DFT results

- clean Nb(110), surface Nb atom (bonded to 10 Nb; level with the surface's top heavy atom; one of 16 alike): RPBE ΔSCF on r2SCAN+rVV10 geometries (remark: its lab check passed, but had no case like this) Fermi-referenced Nb 3d5/2 XPS binding energy calibrated to a single measured peak 202.56 eV, Nb 3d5/2 chemical shift referenced to the substrate's own Nb 3d5/2 line 0.29 eV